DFT (r2SCAN) predicts that V₅O₄(PO₄)₂ (space group P-1, #2) has a calculated energy gap of 0.4 eV.
DFT (r2SCAN) gives LaTh₂PS₄ (space group Pmc2₁, #26) a shear modulus of 38 GPa and a tensile modulus of 98 GPa.
DFT (r2SCAN) gives Li6BeN3 (space group R-3m) a heat of formation of -0.5 eV atom⁻¹.
DFT (r2SCAN) predicts that RbBaGdH₆ (space group P-6, #174) has a cell volume per atom of 16 Å³/atom.
DFT (r2SCAN) predicts that LuFe₂Co (space group R-3m, #166) has a cell volume per atom of 15 Å³/atom.
DD-r2SCANH gives KSc(C2O4)2·2H2O (space group P6222) a calculated energy gap of 8.0 eV.
DFT (r2SCAN) predicts that NaAuF₆ (space group R-3, #148) has a mass density of 4.86 g cm⁻³, an energy relative to competing phases of -182 meV/atom and a crystal binding energy relative to isolated atoms of 2.85 eV atom⁻¹.
an optimally tuned hybrid with spin-orbit coupling gives K₂MoO₄ (space group C2/m, #12) a calculated energy gap of 7.5 eV.
DFT (r2SCAN) gives Cs₂AsF₅ (space group Cm, #8) a mass density of 4.41 g cm⁻³, an energy relative to competing phases of 15 meV/atom and a crystal binding energy relative to isolated atoms of 3.75 eV atom⁻¹.
DFT (PBE) gives U2As3 (space group P4/nmm) a mass density of 10.34 g cm⁻³, an energy relative to competing phases of 71 meV/atom, a crystal binding energy relative to isolated atoms of 4.95 eV atom⁻¹ and a density of states at the Fermi level of 1.94 per eV per atom.
r2SCAN+rVV10 gives P₂O₂Cl₂F₂ (space group P2₁/m, #11) a mass density of 2.23 g cm⁻³ and a crystal binding energy relative to isolated atoms of 4.02 eV atom⁻¹.
DFT (r2SCAN) gives Sr₃Cu₂Cr₂O₅S₂ (space group I4/mmm, #139) a mass density of 5.37 g cm⁻³ and a crystal binding energy relative to isolated atoms of 5.03 eV atom⁻¹.
DFT (r2SCAN) gives SrCaRu₄As₄ (space group Cmmm, #65) a bulk modulus B of 80 GPa.
DFT (r2SCAN) predicts that K₂Cd(N₃)₄ (space group I-42m, #121) has a mass density of 1.32 g cm⁻³, an energy relative to competing phases of 286 meV/atom and a crystal binding energy relative to isolated atoms of 3.84 eV atom⁻¹.
r2SCAN+U gives SrNi4O8 (space group R-3m) a gravimetric capacity when filled with Li of 115 mAh/g and an average lithium insertion voltage of 3.14 V.
r2SCAN0 gives Rb3YCl6 (space group R-3) a heat of formation of -2.5 eV atom⁻¹.